Calculated properties

crystal  symmetry  case  theory  remark  work function Φ [eV]
Bi₂AsSe(112̄0) surface  #166  t_film = 10.2 Å  r2SCAN+D3(BJ)+SOC  -  4.4
AgAl5  P-3m1  (10-10) surface, 12.4 Å film  PBEsol  -  4.3
ZnMg₂O₃  -  slab cut parallel to the (001) plane, around 13 Å thick, {100} surface in the parent cubic setting, substitutional Cu on the outermost Zn sites  HSE06  doubtful: this k-mesh is coarse for a metal  5.7
AlAgRuTi(100) surface  #119  t_film = 3.7 Å  AM05  -  3.4
Rh₂W(010) surface  #62  t_film = 4.3 Å  r2SCAN  -  5.0
Sn₃Pd₂RuMg₃(101̄0) surface  #189  t_film = 13.1 Å  vdW-DF2  -  4.5
BaTiH4  R-3m  (11-20) surface, 8.6 Å film  BLYP  -  0.3
ZnHf₂N(112̄0) surface  #166  t_film = 8.0 Å  r2SCAN  -  3.3
Cu₅Pd₇  -  slab cut parallel to the (100) plane, ~7 Å thick ({10-10} of the parent hexagonal lattice), outermost Cu replaced by Ni  MGGAC  -  4.9
Zn₆La₂Ge₃(101̄0) surface  #189  t_film = 6.6 Å  PBEsol  -  3.3
Cd₂SrGe₂(100) surface  #139  t_film = 6.7 Å  rev-vdW-DF2  -  4.0
ordered Hf₀.₅Ti₀.₅Ni  -  slab cut parallel to the (112̄0) plane, film thickness ~8 Å, plane indexed on the ordered lattice  HSE06  -  3.8